DFT results

In$_{2}$Sc$_{5}$Sb (space group I4/mcm, tetragonal)
functional: r2SCAN
states at the Fermi level per eV per atom of its element (Sc 3d): 0.99
states at the Fermi level per eV per atom of its element (In 5s): 0.011
states at the Fermi level per eV per atom of its element (In 5p): 0.18
states at the Fermi level per eV per atom of its element (Sb 5s): 0.004
states at the Fermi level per eV per atom of its element (Sb 5p): 0.054